Calculated properties

Task: estimate the r2SCAN+rVV10 result for WCl5 adsorbed on Si(100)-(2×1), with one H on each dimer atom (coverage 0.85 per nm², intact).
Answer: net atoms-in-molecules (Bader) charge on the adsorbate -0.19 e, E$_{vac}$(after adsorption) − E$_{vac}$(before adsorption) 0.64 eV and adsorbate magnetic moment, Hirshfeld spin analysis, magnitude 0.99 Bohr magnetons